Computed values

| formula | space group | observed | method | remark | result |
|---|---|---|---|---|---|
| BaLa3Cr3TiO12 | Pmmm | - | r2SCAN+U and HSE06 | has imaginary modes | high-frequency dielectric constant 5.19; index of refraction 2.28; birefringence Δn 0.020; R (below Eg) 0.152; electronic dipole polarizability 33.2 Å³ per formula unit; highest polar LO phonon frequency 760 1/cm |
| barium cobalt vanadate | I4₁/acd | - | r2SCAN+U and HSE06 | - | high-frequency dielectric constant 4.24; lattice contribution to the static dielectric constant 8.81; index of refraction 2.06; birefringence Δn 0.023; R (below Eg) 0.120; electronic dipole polarizability 20.3 Å³ per formula unit |
| O3-sodium cobalt oxide | - | - | r2SCAN+U | - | high-frequency dielectric constant 4.88; lattice contribution to the static dielectric constant 2.94; index of refraction 2.21; birefringence Δn 0.585; R (below Eg) 0.142; electronic dipole polarizability 5.01 Å³ per formula unit |
| SrScO(AsO₄) | C2/c | - | r2SCAN | - | high-frequency dielectric constant 3.40; lattice contribution to the static dielectric constant 10.3; index of refraction 1.85; birefringence Δn 0.141; R (below Eg) 0.088; electronic dipole polarizability 11.7 Å³ per formula unit |
| MnZrF6·5H2O | C2 | - | HSE06 | - | high-frequency dielectric constant 2.20; index of refraction 1.48; birefringence Δn 0.027; R (below Eg) 0.038; electronic dipole polarizability 14.4 Å³ per formula unit |
| Sr₃PdGa₁₀O₂₀ (strontium palladium gallium oxide) | C2/m | - | HSE06 | - | high-frequency dielectric constant 3.45; index of refraction 1.86; birefringence Δn 0.090; R (below Eg) 0.090; electronic dipole polarizability 47.2 Å³ per formula unit |
| RbHoS2 | R-3m | - | r2SCAN and r2SCAN+rVV10 | - | high-frequency dielectric constant 4.50; lattice contribution to the static dielectric constant 6.40; index of refraction 2.12; birefringence Δn 0.212; R (below Eg) 0.129; electronic dipole polarizability 13.7 Å³ per formula unit |
| Gd2GeO5 | Pnma | Gd2GeO5 (P21/c): refractive index 1.941 | HSE06 | - | high-frequency dielectric constant 3.66; index of refraction 1.91; birefringence Δn 0.034; R (below Eg) 0.098; electronic dipole polarizability 12.2 Å³ per formula unit |
| Y₂CuB₄O₁₀ | P2₁/c | - | HSE06 | - | high-frequency dielectric constant 3.46; index of refraction 1.86; birefringence Δn 0.051; R (below Eg) 0.090; electronic dipole polarizability 16.6 Å³ per formula unit |
| CdSbP | C2 | - | r2SCAN and r2SCAN+rVV10 | - | high-frequency dielectric constant 15.7; lattice contribution to the static dielectric constant 5.72; index of refraction 3.96; birefringence Δn 0.813; R (below Eg) 0.356; electronic dipole polarizability 15.6 Å³ per formula unit |
| MnOF | C2/m | - | HSE06 | - | high-frequency dielectric constant 4.09; index of refraction 2.02; birefringence Δn 0.601; R (below Eg) 0.115; electronic dipole polarizability 4.05 Å³ per formula unit |
| Ag₂HgSiS₄ | I-42m | - | r2SCAN | - | high-frequency dielectric constant 6.88; lattice contribution to the static dielectric constant 6.33; index of refraction 2.62; birefringence Δn 0.117; R (below Eg) 0.201; electronic dipole polarizability 28.3 Å³ per formula unit |
| Bi₂NiGaO₆ (bismuth nickel gallium oxide) | R3 | - | HSE06 | - | high-frequency dielectric constant 7.23; index of refraction 2.69; birefringence Δn 0.317; R (below Eg) 0.210; electronic dipole polarizability 19.7 Å³ per formula unit |
| MgMnO(PO₄) | Cc | - | r2SCAN+U and HSE06 | - | high-frequency dielectric constant 3.43; lattice contribution to the static dielectric constant 5.87; index of refraction 1.85; birefringence Δn 0.274; R (below Eg) 0.089; electronic dipole polarizability 9.31 Å³ per formula unit |
| Ba₃CrZr₂O₉ (barium chromium zirconium oxide) | C2/m | - | HSE06 | - | high-frequency dielectric constant 4.87; index of refraction 2.21; birefringence Δn 0.084; R (below Eg) 0.141; electronic dipole polarizability 27.9 Å³ per formula unit |
| Ho₂Ge₂O₇ pyrogermanate | - | - | HSE06 | - | high-frequency dielectric constant 3.35; index of refraction 1.83; birefringence Δn 0.011; R (below Eg) 0.086; electronic dipole polarizability 14.9 Å³ per formula unit |
| Sr₃Co₂TaO₉ (strontium cobalt tantalum oxide) | C2 | - | r2SCAN+U and HSE06 | - | high-frequency dielectric constant 7.91; lattice contribution to the static dielectric constant 42.4; index of refraction 2.81; birefringence Δn 1.081; R (below Eg) 0.226; electronic dipole polarizability 30.2 Å³ per formula unit |
| YAgHfS₄ (yttrium silver hafnium sulfide) | Imma | - | r2SCAN | - | high-frequency dielectric constant 6.88; lattice contribution to the static dielectric constant 11.4; index of refraction 2.62; birefringence Δn 0.085; R (below Eg) 0.201; electronic dipole polarizability 25.9 Å³ per formula unit |
| SrMnF₆ (strontium manganese fluoride) | R-3m | - | HSE06 | - | high-frequency dielectric constant 2.57; index of refraction 1.60; birefringence Δn 0.059; R (below Eg) 0.053; electronic dipole polarizability 8.11 Å³ per formula unit |
| KSbO₂ | C2/c | - | r2SCAN | - | high-frequency dielectric constant 3.54; lattice contribution to the static dielectric constant 6.47; index of refraction 1.88; birefringence Δn 0.256; R (below Eg) 0.094; electronic dipole polarizability 8.25 Å³ per formula unit |
| anglesite (lead sulfate) | Pnma | refractive index 1.85 (at 589 nm, single value for anisotropic crystal), size of the birefringence 0.017 (anglesite, at 589 nm, gamma minus alpha) | r2SCAN | has imaginary modes | high-frequency dielectric constant 3.52; index of refraction 1.88; birefringence Δn 0.019; R (below Eg) 0.093; electronic dipole polarizability 8.71 Å³ per formula unit; highest polar LO phonon frequency 1223 1/cm |
| K2Mg(CO3)2 | R-3m | - | r2SCAN | - | high-frequency dielectric constant 2.47; lattice contribution to the static dielectric constant 3.80; index of refraction 1.57; birefringence Δn 0.152; R (below Eg) 0.050; electronic dipole polarizability 10.4 Å³ per formula unit |
| Na₄Cd₂Si₃O₁₀ | C2/c | - | HSE06 | - | high-frequency dielectric constant 2.61; index of refraction 1.62; birefringence Δn 0.022; R (below Eg) 0.055; electronic dipole polarizability 20.9 Å³ per formula unit |
| TaNb₂O₇F | Cmmm | - | HSE06 | - | high-frequency dielectric constant 5.22; index of refraction 2.28; birefringence Δn 0.479; R (below Eg) 0.153; electronic dipole polarizability 18.5 Å³ per formula unit |